Computed values

At the ωB97M-V with measured sublimation enthalpies level, the W(C6H6)2/CH3OH process for W, W(C6H6)2(g) + 9 CH3OH(g) → W(s) + 9 CO(g) + 12 CH4(g) (remark: this method missed its lab check) shows an enthalpy of reaction at 298 K of -5.14 eV. According to ωB97M(2) with measured sublimation enthalpies, the reaction Pt(CH3)2(cod)(g) + CH3CH(CH3)OH(g) → Pt(s) + CH3C(CH3)O(g) + 5 C2H2(g) + 5 H2(g) (cod: 1,5-cyclooctadiene) (remark: the same calculation in ωB97M-V missed its lab check) has an enthalpy of reaction at 298 K of 11.66 eV.